monoclinic Ca4Ag2BiSbS8 (C2/m, #12) by DFT-LDA (remark: doubtful: it includes the strain energy of another functional's geometry) -> E_mix (ref. Ca2AgBiS4 and Ca2AgSbS4, both P2/m) 0.585 meV atom⁻¹